Calculated properties

Formula & Space group & System & Functional & Remark & Surface formation energy [J m⁻²] \\
\hline
RhIrTi$_{4}$(101) surface & No. 123 & film thickness 5.8 Å & DFT-PBEsol & - & 2.57 \\
Ti5TaCo4 & P4/mmm & (110) surface, 4.2 Å film & DFT (r2SCAN) & doubtful & 2.19 \\